freestanding 6-cation-layer (-201) slab cleaved from bulk C2/m β-Ga2O3, indexed using lattice parameters 12.2, 3.0 and 5.8 Å, 2×1 simulation cell, 6 H2O per 45 Å² added to each of the two surfaces by r²SCAN+rVV10 (remark: not checked against measurements) → surface stress along the 6.08 Å cell edge (tensile positive) 0.78 N/m, transverse surface stress (90° to the 6.08 Å cell axis, tensile > 0) 0.40 N/m, shear surface stress abs(f_12) (axis 1 along the 6.08 Å lattice vector) 0.04 N/m